First-principles data

crystal & symmetry & system & theory & remark & result \\
\hline
Ba$_2$RuAlO$_6$ & Fm$\bar{3}$m & strained +3% in shear between [110] and [001] & HSE06 & not the ground state & maximum atom-resolved spin moment 1.770 Bohr magnetons; E(ε) − E(0) 4.677 meV per atom; tangential stress 4.106 GPa \\
ordered Ga$_{0.75}$Al$_{0.25}$As$_{0.25}$Sb$_{0.75}$ & Pmm2 & - & SevenNet-0 (machine-learned potential) & - & volume per atom 28.3 Å3/atom \\